Formula, System, Method, Remark, Thermochemical threshold energy at 0 K [eV]
gas-phase dissociative electron attachment e⁻ + TaO(OMe) → TaO⁻ + OCH3, -, PBE0-D3(BJ)//ωB97X-D3(BJ), not checked against measurements, 3.62
gas-phase DEA channel SiCl2(py) + e⁻ → SiCl2⁻ + py, py: pyridine, ωB97M-V//ωB97X-D3(BJ), not checked against measurements, -0.08
gas-phase electron-impact dissociative ionization e + TiHCl3 → TiHCl2⁺ + Cl + 2e, -, B2GP-PLYP-D3(BJ)//ωB97X-D3(BJ), not checked against measurements; a ground state's spin is unsure, 12.85
polar dissociation of an isolated Ir(CO)(N2) molecule to Ir(CO)⁻ and N2⁺ by electron impact, -, B2GP-PLYP-D3(BJ)//ωB97X-D3(BJ), "not checked against measurements; includes a large, rough spin-orbit shift", 15.26